Computed values

Si28B6P4O75 model of BPSG with three B and two P for every 14 Si, reaction P=O + H2 → P(H)-OH of one molecule with one P=O bond, at one 1.46 Å bond picked for a low transition state, with the attacked P bonded to O at 1.46, O at 1.56, O at 1.57 and O at 1.58 Å, and the double bond's O to 1 P
functional: rev-vdW-DF2 on r2SCAN+rVV10 geometries
remark: not checked against measurements; the glass is a bond-switching model
pre-reaction complex (PRC) formation energy from the free gas molecule and the empty glass host: 0.28 eV

non-crystalline SiCN hydrogenated to 21 at.% H (cell formula Si46N32C26H28), reaction Si-H + H2 → Si-H + H2 of one molecule with one Si-H bond, at one 1.49 Å bond picked for a low transition state, with the attacked Si bonded to 1 H, 1 N and 2 C, and the leaving H to 1 Si
functional: r2SCAN+rVV10
remark: not checked against measurements; the glass is a bond-switching model; this glass's gap and easiest reactions may be those of defects
pre-reaction complex (PRC) formation energy from the free gas molecule and the empty glass host: -0.14 eV